First-principles data

We ran r²SCAN on HfAl3Si (Cmcm) and found that its formation enthalpy is -0.2 eV atom⁻¹.
When the (100) surface of BaCu2S2 (I41/amd) is calculated with r²SCAN, the surface energy per unit area is 0.4 J m⁻².
When B6 Mn1 Sc1 Zr1 (Pbam) is calculated with r²SCAN, the modulus of rigidity is 222 GPa and the Young's modulus (Y) is 508 GPa.
When Co1 Te5 Zn3 (P21/c) is calculated with r2SCAN+rVV10, the formation enthalpy is -0.4 eV atom⁻¹.
When Al2 S4 Ti1 (I-42d) is calculated with r2SCAN+rVV10, the formation enthalpy is -1.3 eV atom⁻¹.
When AlZrMoS5 (Cm) is calculated with r2SCAN+rVV10, the calculated band gap is 0.8 eV.
We ran r²SCAN on Bi1 La1 Si1 V3 (P-6m2) and found that its density is 7.05 g cm⁻³, its E_compound − E_competing phases is 574 meV/atom, its cohesion energy is 4.35 eV atom⁻¹ and its electronic DOS g(EF) is 0.38 per eV per atom.
We ran r2SCAN+rVV10 on Bi2 Ge2 S5 (P-1) and found that its formation enthalpy is -0.3 eV atom⁻¹.